Simulation summary

HfTeO4 [Pna21, #33]
functional: DFT-r2SCAN
net spin moment: 0.0 μ_B/atom

Pd4AuHg3 [P4/mmm, #123]
functional: DFT-r2SCAN
net spin moment: 0.0 μ_B/atom

La5Ni2Si3 [Pm]
functional: DFT-r2SCAN
remark: the magnetic order is undecided
net spin moment: 0.0 μ_B/atom

L11 NiCu
functional: DFT-r2SCAN
remark: the magnetic order is undecided
net spin moment: 0.0 μ_B/atom

scheelite-type YVO4 [I41/a]
functional: DFT-PBEsol
net spin moment: 0.0 μ_B/atom

Ba2SrAs2S6 [Cc]
functional: optB86b-vdW
net spin moment: 0.0 μ_B/atom

CsHf12B16Bi7 [P3m1, #156]
functional: DFT-r2SCAN
remark: the magnetic order is undecided
net spin moment: 0.0 μ_B/atom

Ag2Te3O8 [P-1, #2]
functional: DFT-r2SCAN
net spin moment: 0.0 μ_B/atom

La4Mg3W3O18 [C2, #5]
functional: DFT-HSE06
net spin moment: 0.0 μ_B/atom

La2TiIrO6 [P21/c, #14]
functional: DFT-r2SCAN
net spin moment: 0.0 μ_B/atom

FeCr3N2 [P4/nmm, #129]
functional: DFT-r2SCAN
remark: the magnetic order is undecided
net spin moment: 0.0 μ_B/atom

LaCuAl3 [I4mm, #107]
functional: DFT-r2SCAN
net spin moment: 0.0 μ_B/atom